DFT results

Within DFT (r2SCAN), a Pd dopant on a Pt site in YPt<sub>2</sub>Ge [P6<sub>3</sub>/mmc, #194] (1 in 16) is found to have a unit-cell edge length a of 4.341 Å, a cell parameter along the c axis of 9.126 Å, an average bond length at the dopant site (11 nearest neighbors) of 2.866 Å and an atomic volume change ΔΩ/Ω<sub>0</sub> of 0.006 %.
Rb2NiH4 [I4/mmm] was studied in GAM, where its lowest zone-center optical phonon frequency (negative if imaginary) equals 64.52 cm^-1, its average high-frequency dielectric constant equals 2.874 and its direction-averaged n(0) equals 1.695.